Simulation summary

* yttrium and cerium co-doped monoclinic HfO2 (P21/c) on 12.5% and 6.25% of cation sites respectively, with 3.12% of O sites vacant for charge compensation, no applied stress, one SQS realization with cell contents Hf26Y4Ce2O62: HSE06 on r2SCAN+rVV10 geometries (remark: not checked against measurements; the polar phase is strongly distorted) energy relative to the polar Pca21 phase -23.1 meV per formula unit
* amorphous phase of In-Ga-Zn-O with 1:1:2 cation stoichiometry, O atom (bonded to 1 In, 1 Ga and 2 Zn; 2.65 Å from the defect) at an O vacancy (charge 0; the missing O was bonded to 1 In, 1 Ga and 1 Zn; nearest metals Ga at 1.4 Å, In at 1.8 Å, Zn at 2.4 Å, Zn at 3.2 Å and Zn at 3.3 Å): r2SCAN (remark: such values missed their lab check; a learned potential made the glass) quadrupole coupling C_Q of ¹⁷O -3.36 MHz, field-gradient asymmetry η 0.53
* the reaction CH3OH* → CH3O* + H* on Mo(110) precovered with 6.2 Br per nm², 1.12 nm² cell: rev-vdW-DF2 (remark: not checked against measurements) reaction energy (each species adsorbed separately) -1.34 eV
* planar-constrained hexagonal h-Al0.75Sc0.25N with 12.5% of the cations replaced by B, no applied stress, one SQS realization with cell contents Al30Sc12B6N48: HSE06 on r2SCAN+rVV10 geometries (remark: this method missed its lab check) calculated band gap (counting any defect levels) 2.9 eV
* Rh (space group Fm-3m), free-standing 0.94 nm thick (110) film, 7 atomic layers, 300 K, current along [1-10], by projection on atomic spheres: r2SCAN (remark: magnetic here, unlike the bulk, perhaps spuriously; functionals differ widely on its moments; another spin state competes) share of the ballistic conductance (layer 1 from the top) 14.3 %, share of the ballistic conductance (layer 2 from the top) 14.2 %, share of the ballistic conductance (layer 3 from the top) 13.5 %, share of the ballistic conductance (layer 4 from the top) 16.0 %
* H_i defect in amorphous In-Ga-Zn oxide, cation ratio In:Ga:Zn = 2:1:1, in charge state -1, bonded as H–O(Ga)(Zn)2 with O–Ga 1.95 Å and O–Zn 2.08, 2.10 Å, next O 1.74 Å from H: r2SCAN (remark: a learned potential made the glass; this method's wavenumbers just missed their lab check) harmonic O-H stretch wavenumber 3166 cm-1, O-H bond length 0.992 Å, Bader charge of H 0.60 e
* CO2 on fluorinated m-HfO2(-111), surface F density 18.3 × 10¹⁴ cm⁻², non-dissociative adsorption, θ = 0.76 nm⁻²: rev-vdW-DF2//r2SCAN+rVV10 (remark: not checked against measurements; the surface is metastable, as it has a lower form) adsorption energy (negative if bound) -0.20 eV
* α-cristobalite SiO2(101) with 4.9 single Si-OH groups per nm², reaction O-Hf(C5H5)(NMe2)2* + H → O-Hf(C5H5)(NMe2)* + HNMe2 (ligand's removal by a hydrogen atom; following O-H* + HfCp(NMe2)3 → O-Hf(C5H5)(NMe2)2* + HNMe2; the grafted Hf is bonded to one O of the surface), in-plane supercell area 1.63 nm²: transition-state theory on RPBE//r2SCAN+rVV10 (remark: not checked against measurements; the surface has already gained unpaired spins) log10 of the rate constant of crossing the barrier in s⁻¹ (from the adsorbed state, 100 °C) 10.9, log10 of the rate constant of crossing the barrier in s⁻¹ (from the adsorbed state, 200 °C) 11.4
* gas-phase dissociative electron attachment e⁻ + SiMeCl → SiMe + Cl⁻: ωB97M-V//ωB97X-D3(BJ) (remark: not checked against measurements) thermochemical threshold energy at 0 K 1.05 eV
* fluorinated α-Al2O3 (0001) surface with an F coverage of 10.2 nm⁻², reaction Al* + 3 F* + 3 Hhfac(g) → Al vacancy + Al(hfac)3(g) + 3 HF(g) at a top Al atom (originally bonded to 3 F and 3 O), reconstructed surface, 1.37 nm² cell: HSE06-D3(BJ)//r2SCAN+rVV10 (remark: r2SCAN+rVV10 missed its lab check on which materials etch; the starting site has a lower form; the surface has many rebuilt forms, and lower ones may exist) overall reaction energy per atom removed 3.07 eV
* HCOO on Cp-precovered Ru(0001) (1.9 Cp/nm²), slab cell with a surface area of 1.59 nm²: RPBE//rev-vdW-DF2 (remark: the same calculation in rev-vdW-DF2 missed its lab check on clean surfaces) formation energy (against H2O(g), CH4(g) and H2(g)) 1.53 eV
* MnP-type NiSi(010) with one adsorbed Ti atom per cell, 114 Å² surface cell: LAK + Boltzmann transport (remark: the same calculation in r2SCAN missed its lab check on pure metals) diffuseness 1 - p of electron scattering (share of drift momentum lost, 0 if specular) 0.775, added resistivity times thickness per surface of a thick film (averaged over current directions) 16.86 μΩ cm nm, added resistivity times thickness per surface of a thick film (current along [100]) 13.15 μΩ cm nm, added resistivity times thickness per surface of a thick film (current along [001]) 20.57 μΩ cm nm, diffuse-scattering cross-section per defect 42.8 Å², rise in resistivity times thickness over the clean surface's, scaled to one defect per nm² 9.30 μΩ cm nm
* gas-phase dissociation RhMeF⁻ → RhMe⁻ + F: ωB97M-V//ωB97X-D3(BJ) (remark: not checked against measurements) dissociation energy at 0 K 5.10 eV
* bare Cu(111) versus amorphous SiO2 with 4.1 OH per nm², initial uptake of (cyclopentadienyl)tris(dimethylamido)hafnium after the inhibitor methanesulfonic acid (100 Pa; a full layer wherever it stays), precursor at 10 Pa: transition-state theory on rev-vdW-DF2//r2SCAN+rVV10 (no better than guessing on published processes) (remark: this method missed its lab check on sticking probabilities; first steps on ideal surfaces, not a film's selectivity; one patch of a glass that a learned potential made; the limits are for a further step that takes 1 s or no time; the slab has a lower form; this approach missed its lab check on selectivity; uptake on Cu(111) is rough; uptake on SiO2 is rough) lower limit of log10 of the uptake rate on Cu(111) over that on SiO2 (150 °C) -1.4, upper limit of log10 of the uptake rate on Cu(111) over that on SiO2 (150 °C) 11.5
* gas-phase dissociative ionization e⁻ + InMe3(PH3) → InMe2(PH3)⁺ + CH3 + 2 e⁻: CCSD(T)//ωB97X-D3(BJ) (remark: not checked against measurements) thermochemical threshold energy at 0 K 8.06 eV
* initially bare GaN(10-10), after adsorbing 6.1 F per nm², reaction HF(g) → F(surface) + 1/2 H2(g), 0.99 nm² cell: rev-vdW-DF2//r2SCAN+rVV10 (remark: not checked against measurements; a rebuilt layer, which a real surface needn't reach) mean reaction energy (from zero up to this coverage) -0.42 eV
* anatase TiO2 (112) (bulk I41/amd, free-standing slab, 6 cation layers), 1 × (2 N replacing 3 O) per surface in a 29 Å² cell: r2SCAN+rVV10 (remark: not checked against measurements; these methods wrongly put other TiO2 phases below rutile) energy relative to the bulk rutile (P42/mnm) phase and free NH3 and H2O at 0 K 1199.6 meV per cation, energy of the crystal that it was cut from relative to the bulk rutile (P42/mnm) phase -4.3 meV per cation
* ScBr3 dissociation into ScBr2 and Br on Al3Sc(111): non-spin-polarized r2SCAN+rVV10//rev-vdW-DF2 (remark: the same calculation in rev-vdW-DF2 missed its lab check; these minima needn't be the lowest) forward barrier from the local minimum just before the transition state 0.823 eV, reverse barrier from the local minimum just after the transition state 0.103 eV
* Gd-substituted wurtzite GaN (8.33% cation-site substitution), (0001) layer under equibiaxial strain of +3%, one Ga44Gd4N48 special quasi-random cell, domain-wall-free polarity inversion through the h-BN-like layered structure: HSE06 on r2SCAN+rVV10 geometries (remark: not checked against measurements) switching barrier 389.9 meV per formula unit
* low-density a-InGaZnO4 (ρ = 4.75 g/cm³), metal with a share of the trapped electrons at interstitial H (charge -1; with two electrons trapped on metals): HSE06 ΔSCF on r2SCAN geometries (remark: not checked against measurements; a learned potential made the glass; some sites may ionize in a larger cell; most sites include a lasting rearrangement of the glass; most sites are probably less stable than at charge +1) scatter (1σ) of the core-level Ga 2p binding-energy shift (over 5 sites where that is Ga) 0.27 eV
* the reaction Al(CH3)2(Cp)* → Al(CH3)2* + (Cp)* on Al/Co-terminated CoAl(110): r2SCAN+rVV10//rev-vdW-DF2 (remark: this method puts whole depositions too far uphill; the slab's lower magnetic state isn't used) reaction energy (each species adsorbed separately) -0.37 eV
* amorphous Si2N2O functionalized with NH2 at 1.7/nm², OH at 3.4/nm² and NH at 3.4/nm², reaction N-H* + Hf(NMe2)4 → N-Hf(NMe2)3* + HNMe2 (Hf(NMe2)4 = tetrakis(dimethylamido)hafnium), in-plane cell area 1.18 nm²: ωB97M-V//r2SCAN+rVV10 (remark: r2SCAN+rVV10 missed its lab check on barriers; crowded by its periodic images; its edge-sharing tetrahedra may be unusually reactive; one patch of a glass that a learned potential made; the adsorbed molecule has a nearly broken bond; the saddle may be that of another motion; the slab has a lower form) activation barrier (from the adsorbed state) 0.62 eV
* hydrogen-passivated (2×1) reconstruction of the germanium (001) surface, outside the reaction site, reaction C2H4(g) → C2H4* (addition to dangling bonds; one C atom bonds to each site) at the two atoms of one dimer (bare Ge and bare Ge), in-plane supercell area 2.56 nm²: RPBE//r2SCAN+rVV10 (remark: not checked against measurements) adsorption energy before reaction (negative if bound) -0.07 eV, reaction energy (from the separated reactants to the product) -0.70 eV
* amorphous-phase In2O3, In atom (neighbours O at 2.08, 2.08, 2.21 and 2.37 Å; nearest metal In at 3.06 Å; 2.01 Å from the defect) with the most spin in its sphere at an O vacancy (charge +1; the missing O was bonded to 4 In; nearest metals In at 2.0 Å, In at 2.3 Å, In at 2.4 Å, In at 2.8 Å and In at 4.0 Å): r2SCAN (remark: a learned potential made the glass; it may ionize in a larger cell; this form is never the stable one in HSE06) net s spin on the atom (in its PAW sphere) 0.107 electrons, net p spin on the atom (in its PAW sphere) 0.066 electrons, net d spin on the atom (in its PAW sphere) 0.002 electrons
* vacant O site near the interface of the Hf0.5Zr0.5O2/SiO2 stack on the (001) face of Si, 1.8 Å into the amorphous Hf0.5Zr0.5O2 from interface 3, the second interface of SiO2 with Hf0.5Zr0.5O2, at a site bonded to 1 Hf + 1 Si: HSE06 (remark: one site in one model) net spin moment (charge state 0) 0.00 μB, shortest distance across the vacancy, Si-Hf (charge state 0) 2.73 Å
* gas-phase dissociative ionization e⁻ + MoMeF4 → MoF4 + CH3⁺ + 2 e⁻: r2SCAN-D4//ωB97X-D3(BJ) (remark: not checked against measurements) thermochemical threshold energy at 0 K 12.09 eV
* reaction H2O + Y(OH)2(OYF(OH)(H2O))(H2O) → YF(OH)2(H2O) + Y(OH)3(H2O) in water, non-ionized species at 1 mol·L⁻¹ in pure water, solvent not modeled explicitly: DLPNO-CCSD(T)/CBS//B3LYP-D4 plus ωB97M-V/SMD solvation (remark: checked against only a few measurements) Gibbs energy of reaction at 25 °C 39.9 kJ/mol
* the aqueous cleavage of the Si-C bond of Si(CH2SiH3)(OH)2-CH2SiH3 (a cluster model of SiC or SiCO) by acid hydrolysis with H3O⁺, 3 further explicit waters, etchant at 1 mol/L, direct path with no adduct: PBE0-D3(BJ)/SMD//B3LYP-D4 (remark: this method missed its lab check; a lower path may exist; probably too high, as the hydronium must stay beside the bond) Gibbs energy barrier at 25 °C (largest rise from the reactants or any minimum reached first) 152.9 kJ/mol, log10 of the Eyring rate per bond in s⁻¹ (25 °C, 1 mol/L of etchant) -14.0
* α-GeSe (space group Pnma), Cr_i, at the chemical-potential limit giving the lowest formation energy, Δμ(Cr) = -1.56 eV (elemental reference): r2SCAN+rVV10 with HSE06 band edges (remark: a lower state may be missing; not checked against measurements) formation energy with Fermi level at valence band top (charge +3) 1.50 eV, formation energy with Fermi level at valence band top (charge +2) 1.44 eV, formation energy with Fermi level at valence band top (charge +1) 1.98 eV, formation energy with Fermi level at valence band top (charge 0) 2.96 eV, formation energy with Fermi level in mid gap 2.65 eV
* β-Si3N4, O_N–Si_N, charge -2, C1 symmetry, local vibrational mode: the only one, in a phonon gap: HSE06 at r2SCAN's lattice (remark: its lab check passed, but had no case like this; may lie within the host's longitudinal optical band) harmonic wavenumber 756 cm-1
* the reaction CH3NCH* → CH3N* + CH* on Si-terminated ZrSi2(021) (axes c < a < b): rev-vdW-DF2 (remark: this method missed its lab check) activation barrier from the adsorbed reactant 0.90 eV
* m-ZrO2, V_O–H_i, charge +1, at a 3-fold site of O, C1 symmetry, local vibrational mode: the 2nd highest of 2: r2SCAN (remark: the H fills the vacancy) share of the mode's kinetic energy (on the defect's H) 0.95